Calculated properties

1T-SnS2, isolated sheet, 2 layers
functional: rev-vdW-DF2
IP: 6.90 eV
lab value: SnS2 (P-3m1): ionisation energy 6.54 eV

MgCu2Zn4 (No. 139), neutral missing copper atom (V_Cu), 28-atom cell, from the pure elements
functional: DFT-r2SCAN
formation enthalpy: 1.11 eV

Al6AsP5 (No. 146)
functional: MS2
formation energy: -0.73 eV/atom

TaTi4Nb4 (No. 42)
functional: DFT-r2SCAN
average distance from Ti to its 8 nearest neighbors: 2.858 Å

LaScSe2, (11-20)-cut slab, about 12 Å thick (on the ordered crystal's own axes), with Y for the outermost La
functional: DFT-HSE06
D(E) averaged from about 0.2 eV below to about 0.2 eV above EF: 0.392 states/eV per atom

Sc3As2Se (No. 12), germanium substituting for arsenic (Ge_As), 1 in 10
functional: DFT-HSE06
D(E) averaged from about 0.4 eV below to about 0.4 eV above EF: 0.225 states/eV per atom

Sc2GeTe(11-20) surface (No. 194), 4.0 Å film
functional: DFT-HSE06
computed Eg^dir: 1.091 eV

Sc2NiGa(1 1 0) surface (No. 123), 4.5 Å film
functional: HISS
computed energy band gap: 0.00 eV

Zr2V3Al (No. 166), neutral missing aluminum atom (Va_Al), 24-atom cell
functional: DFT-r2SCAN
mean outward displacement of first-shell atoms from the defect site: 0.015 Å
largest displacement magnitude among host-lattice atoms: 0.124 Å

Sc3Ir2Cu (No. 65), neutral helium at an interstitial site (He_i), 24-atom cell, from the pure elements
functional: DFT-PBEsol
formation enthalpy: 2.47 eV

PtSe2 (No. 166), isolated sheet, 2 layers
functional: r2SCAN+D3(BJ)
cleaving energy: 0.40 J/m2

NbWMo2 (No. 225), neutral molybdenum antisite on the tungsten site (Mo_W), 32-atom cell, from the pure elements
functional: MACE-MPA-0 (machine-learned potential)
formation enthalpy: 0.08 eV

Ag14InSn (No. 123), neutral argon at an interstitial site (Ar_i), 32-atom cell
functional: r2SCAN+rVV10
D(E) averaged from about 0.4 eV below to about 0.4 eV above EF: 0.263 states/eV per atom

La4Pt3Au (No. 25), neutral missing lanthanum atom (V_La) (next to 4 Au and 3 Pt), 32-atom cell, from the pure elements
functional: DFT-PBEsol
formation enthalpy: 2.81 eV

CaIr2In7(1 0 0) surface (No. 139), 9.1 Å film
functional: DFT-HSE06
D(E) averaged from about 0.2 eV below to about 0.2 eV above EF: 0.458 states/eV per atom

Ba4Bi2O(1 0 0) surface (No. 107), 10.4 Å film
functional: PBEsol+D3(BJ)
IP: 1.63 eV